Calculations on orthorhombic HfZr<sub>3</sub>O<sub>8</sub> (Amm2, no. 38) (+1% biaxial strain in (010), no Poisson relaxation) with DFT (PBE) (remark: doubtful) yield a reciprocal of the direction-averaged inverse hole effective mass of 1.237 mₑ.